First-principles data

ordered Si2Se0.75S0.25 in Cm
functional: r²SCAN
remark: doubtful: it includes the strain energy of another functional's geometry
energy of mixing from Si2Se and Si2S in the Cmcm structure: -0.051 meV/atom